First-principles data

According to PBEsol ΔSCF on r2SCAN+rVV10 geometries, a surface Co atom (bonded to 9 Co, and to C of the adsorbate; level with the adsorbate-free surface's top heavy atom; one of 8 alike) beside the adsorbed product of the step AlMe* → Al* + Me* (earlier: AlMe3 monomer dissociates at its bond to Me, then the fragment gives Me to the face) on adsorbate-free Co(0001) (θ = 1.19 nm⁻²) (remark: its lab check passed, but had no case like this; its calibration, in a metal, may not carry over; the product may have lower forms; about the mean of a spin-split line) has a Co 2p3/2 core-level binding energy relative to EF (calibrated against one experimental peak) of 778.20 eV.